## Sc3Pd2Zn3 [P-62m], neutral Zn interstitial, 24-atom cell
BEEF-vdW results
DOS within ~0.4 eV of E_F: 0.644 states/eV per atom

## Sr₂Rh₄ZnSn₃ [P4̄m2, #115], aluminum substitutional on tin (5-fold site), doped with 8.33% aluminum
hybrid DFT (HSE06) results
DOS within ~0.4 eV of E_F: 0.353 states/eV per atom

## Ta₃MoAs₄P₄ [Cm, #8], neutral arsenic-site vacancy (site 2 of 4), supercell size: 36 atoms
SCAN+rVV10 results
DOS within ~0.4 eV of E_F: 0.220 states/eV per atom

## ordered W₀.₅Mo₀.₅Al [P4mm, #99], neutral tungsten-site vacancy, supercell size: 32 atoms
hybrid DFT (HSE06) results
DOS within ~0.4 eV of E_F: 0.370 states/eV per atom

## Ag₄CuAuN₂Te₈ [P4̄, #81]
DFT (LDA) results
DOS within ~0.4 eV of E_F: 0.470 states/eV per atom

## antiperovskite La₃InO, neutral lanthanum-site vacancy, supercell size: 40 atoms
v2-sregTM results
DOS within ~0.4 eV of E_F: 0.670 states/eV per atom

## MgScCo₄B₄ [P4/mmm, #123], neutral cobalt-on-boron antisite defect (site 2 of 2), supercell size: 40 atoms
hybrid DFT (HSE06) results
DOS within ~0.4 eV of E_F: 0.287 states/eV per atom

## Ti₅Cu₃ [P4/mmm, #123]
hybrid DFT (HSE06) results
DOS within ~0.4 eV of E_F: 0.565 states/eV per atom

## CuAl2-type AgIn₂, aluminum substitutional on indium, doped with 25% aluminum
DFT (r2SCAN) results
DOS within ~0.4 eV of E_F: 0.357 states/eV per atom

## PdNb₂Se₆ [C2/m, #12], neutral palladium-on-selenium antisite defect (site 1 of 3), supercell size: 45 atoms
vdW-DF-cx results
DOS within ~0.4 eV of E_F: 0.265 states/eV per atom

## ScNi6P4 [P-6m2], neutral C interstitial, 33-atom cell
hybrid DFT (HSE06) results
DOS within ~0.4 eV of E_F: 0.268 states/eV per atom

## Pd₄Ni₂Ge₂Si [Amm2, #38], zinc substitutional on palladium (site 1 of 3), 1 out of 16
optB88-vdW results
DOS within ~0.4 eV of E_F: 0.232 states/eV per atom

## TaMo₂N₃ [P3̄1m, #162]
AM05 results
DOS within ~0.4 eV of E_F: 0.421 states/eV per atom

## MgPd2As [Pnma], neutral Mg-on-As antisite, 32-atom cell
hybrid DFT (HSE06) results
DOS within ~0.4 eV of E_F: 0.262 states/eV per atom

## IrPtGe [F4̄3m, #216], nickel substitutional on platinum, 1 out of 8
DFT (r2SCAN) results
DOS within ~0.4 eV of E_F: 0.341 states/eV per atom

## Ru₄Rh₅ [I4/mmm, #139]
mBEEF results
DOS within ~0.4 eV of E_F: 0.955 states/eV per atom